{"formula": "intermetallic VNi5", "sg": "P-1, #2", "xc": "PBEsol", "density of electronic states g(E) within roughly 0.4 eV on either side of the Fermi level [states/eV per atom]": 1.118}